{"formula": "BNi2Pd", "sg": "No. 63", "xc": "DFT-PBEsol", "density of electronic states g(E) within roughly 0.2 eV on either side of the Fermi level [states/eV per atom]": 0.639, "Voigt–Reuss–Hill shear modulus [GPa]": 62.34, "Young's modulus E in the Hill approximation [GPa]": 171.9, "polycrystalline Poisson's ratio ν (Hill average)": 0.379, "v_L (polycrystal) [km/s]": 5.771, "polycrystalline shear wave velocity [km/s]": 2.548}
{"formula": "CrB-type ScSi", "case": "Si-site Ir, site fraction 1/14", "xc": "DFT (LDA)", "density of electronic states g(E) within roughly 0.4 eV on either side of the Fermi level [states/eV per atom]": 0.609}
{"formula": "Sc3HfZn4", "sg": "P4/mmm", "case": "neutral Sc-on-Hf antisite, 32-atom cell, from the pure elements", "xc": "BEEF-vdW", "remark": "doubtful: it includes the strain energy of another functional's geometry", "E_form [eV]": -0.35}
{"formula": "MoSeTe3W", "sg": "No. 25", "case": "neutral Te on the W site (next to 6 Te), 24-atom supercell, referenced to the pure elements", "xc": "rev-vdW-DF2", "remark": "doubtful: it includes the strain energy of another functional's geometry", "E_form [eV]": 2.62}
{"formula": "Zr4CoAg", "sg": "P4/mcc", "xc": "DFT-PBEsol", "Voigt–Reuss–Hill shear modulus [GPa]": 19.03, "Young's modulus E in the Hill approximation [GPa]": 54.19, "elastic stiffness coefficient c11 [GPa]": 155.1, "elastic stiffness coefficient c12 [GPa]": 121.5, "elastic stiffness coefficient c13 [GPa]": 85.34, "elastic stiffness coefficient c33 [GPa]": 170.6}
{"formula": "YPtGa4", "sg": "Cmcm", "case": "(110) surface, 8.1 Å film", "xc": "r2SCAN+SOC", "density of electronic states g(E) within roughly 0.2 eV on either side of the Fermi level [states/eV per atom]": 0.448}
{"formula": "Cd5S2Se3", "sg": "No. 5", "case": "(100)-oriented surface, 4.7 Å thick film", "xc": "DFT-HSE06", "surface energy σ [J/m²]": 0.55}
{"formula": "AgBaZn2", "sg": "No. 160", "case": "(11-20)-oriented surface, 9.0 Å thick film", "xc": "DFT-PBEsol", "surface energy σ [J/m²]": 0.75}
{"formula": "Lu3ScH4O4Se4", "sg": "Cm", "xc": "BEEF-vdW", "remark": "doubtful: it includes the strain energy of another functional's geometry", "ΔH_f [eV atom⁻¹]": -1.86}
{"formula": "Ag4AuPd", "sg": "No. 12", "case": "(010)-oriented surface, 6.1 Å thick film", "xc": "DFT-r2SCAN", "average nearest-neighbor distance ⟨d_NN⟩ [Å]": 2.833, "distance between the top and bottom atomic planes of the slab [Å]": 4.099, "minimum interatomic distance [Å]": 2.818}
{"formula": "Cl3MoO", "sg": "No. 5", "case": "neutral vacant Cl site (site 1 of 3), 30-atom supercell", "xc": "SCAN0", "remark": "doubtful: the cell may not be fully relaxed", "calculated largest eigenvalue gap in the neighborhood of the Fermi level [eV]": 1.227, "calculated HOMO-LUMO gap [eV]": 1.227, "highest spin moment of any atom [μ_B]": 1.512}
{"formula": "Al4NAs3", "sg": "C2", "case": "neutral As vacancy (site 2 of 2), 48-atom cell, from the pure elements", "xc": "BEEF-vdW", "remark": "doubtful: it includes the strain energy of another functional's geometry", "E_form [eV]": 0.86}
{"formula": "Ba2AuP", "sg": "R-3m", "case": "(11-20) surface, 4.6 Å film", "xc": "DFT-HSE06", "electron affinity [eV]": 1.76}
{"formula": "AsMnS4", "case": "neutral vacant Mn site in a sheet, 36-atom supercell", "xc": "DFT-HSE06", "density of electronic states g(E) within roughly 0.4 eV on either side of the Fermi level [states/eV per atom]": 0.125, "spin polarisation in the vicinity of the Fermi level [%]": -35.20, "net magnetic moment of the simulation cell (spin only) [μ_B]": 13, "highest spin moment of any atom [μ_B]": 3.255}
{"formula": "Ni3Si", "sg": "No. 139", "case": "neutral vacant Si site, 32-atom supercell", "xc": "DFT-r2SCAN", "remark": "doubtful: the average over energy may be far from the value at the Fermi level itself, and can even change the other way", "density of electronic states g(E) within roughly 0.4 eV on either side of the Fermi level [states/eV per atom]": 0.949}
{"formula": "chalcopyrite P2SnZn", "case": "Sn-site Ge, site fraction 1/10", "xc": "DFT-HSE06", "a [Å]": 5.648, "length of lattice vector c [Å]": 11.29, "average distance from the dopant site to its 4 nearest neighbors [Å]": 2.357, "atomic volume change ΔΩ/Ω_0 [%]": -1.206}
{"formula": "CuInPd2", "sg": "No. 139", "case": "(100)-oriented surface, 4.1 Å thick film", "xc": "vdW-DF3-opt1", "remark": "doubtful", "WF [eV]": 4.86}
{"formula": "Ag3Te4V", "sg": "No. 31", "case": "Te-site I (site 3 of 3), site fraction 1/16", "xc": "BEEF-vdW", "remark": "doubtful: it includes the strain energy of another functional's geometry", "substitution energy [eV]": -0.38}
{"formula": "Cr6P4U", "sg": "No. 187", "case": "neutral Cr on the P site (9-fold site), 33-atom supercell, referenced to the pure elements", "xc": "SevenNet-0 (machine-learned potential)", "E_form [eV]": 2.25}
{"formula": "NiAl2O4", "sg": "I41/amd", "case": "Ti substituting for Ni, 1 in 4", "xc": "DFT-r2SCAN", "density of electronic states g(E) within roughly 0.4 eV on either side of the Fermi level [states/eV per atom]": 0.224, "spin polarisation in the vicinity of the Fermi level [%]": -49.26, "net magnetic moment of the simulation cell (spin only) [μ_B]": 5.432, "highest spin moment of any atom [μ_B]": 1.485}
{"formula": "SnTe2Y3", "sg": "No. 12", "case": "Y-site Bi (site 2 of 2), site fraction 1/15", "xc": "EV93", "density of electronic states g(E) within roughly 0.4 eV on either side of the Fermi level [states/eV per atom]": 0.349}
{"formula": "TiTaMn", "sg": "I4mm", "xc": "DFT (LDA)", "density of electronic states g(E) within roughly 0.2 eV on either side of the Fermi level [states/eV per atom]": 0.978, "⟨v_F⟩ [10⁵ m/s]": 3.163}
{"formula": "NaAu3TiTe4", "sg": "P-43m", "case": "As substituting for Te, 1 in 16", "xc": "DFT-r2SCAN", "a [Å]": 6.462, "average distance from the dopant site to its 5 nearest neighbors [Å]": 2.554, "atomic volume change ΔΩ/Ω_0 [%]": -1.059}
{"formula": "Mo3Rh5", "sg": "No. 38", "case": "neutral vacant Mo site (site 2 of 3), 32-site supercell, μ_Mo at the Mo-rich limit", "xc": "DFT-HSE06", "remark": "doubtful: it includes the strain energy of another functional's geometry", "E_form [eV]": 2.29}